DFT results

Formula  System  Functional  Remark  Minimum vacancy–zirconium separation after structural relaxation [Å]  Minimum vacancy–oxygen separation after structural relaxation [Å]  Minimum vacancy–iridium separation after structural relaxation [Å]  Minimum vacancy–hafnium separation after structural relaxation [Å]
a shorted capacitor of polar (Pca21) Hf0.5Zr0.5O2 (001) between Ir(110) electrodes  8 cation planes thick, ordered alloy, fcc Ir strained to fit the film, abrupt single-domain model, polarization counted from cubic fluorite, polarized from bottom to top, with one O vacancy in the outermost layer at the top interface, one per 79 Å², neutral cell  r2SCAN+rVV10  not checked against measurements  2.12  1.95  2.26  1.71